{"compound": "BaZr2O5", "space_group": "C2/m", "method": "DFT-r2SCAN", "net magnetic moment [μB per atom]": 0.0}
{"compound": "ScInF6", "space_group": "P-31c", "method": "DFT-PBE", "volume [Å³ per atom]": 15}
{"compound": "tetragonal spinel CoV2O4", "method": "time-dependent LDA", "main peak of electron energy loss by TDDFT [eV]": 25.0}
{"compound": "Cs2Pt3As4", "space_group": "Fmmm", "method": "DFT-r2SCAN", "net magnetic moment [μB per atom]": 0.0}
{"compound": "NaB2F7", "space_group": "Cmcm", "method": "DFT-PBE", "volume [Å³ per atom]": 16}
{"compound": "cubic perovskite CsCuCl3", "method": "r²SCAN+rVV10", "net magnetic moment [μB per atom]": 0.0}
{"compound": "BaSrHg2O4", "space_group": "R-3m", "method": "DFT-r2SCAN", "net magnetic moment [μB per atom]": 0.0}
{"compound": "Y2Re2O7", "space_group": "Fd-3m", "method": "DFT-r2SCAN", "volume [Å³ per atom]": 12}
{"compound": "Cs2RbI3", "space_group": "Immm", "method": "HSEsol", "computed band gap [eV]": 4.8}
{"compound": "K2Co(CO3)2", "space_group": "C2/m", "method": "r²SCAN+rVV10", "largest atomic moment [μB]": 2.58, "magnetisation [T]": 0.00, "lead of parallel spins over the best other order [meV per magnetic atom]": -13}
{"compound": "GeSi2O6", "space_group": "I-42m", "method": "DFT-r2SCAN", "density [g/cm³]": 2.18, "energy above competing phases [meV/atom]": 53, "cohesive energy [eV/atom]": 5.93}
{"compound": "Cs2Rh3Nb3Te12", "space_group": "P1", "method": "r²SCAN+rVV10", "volume [Å³ per atom]": 34}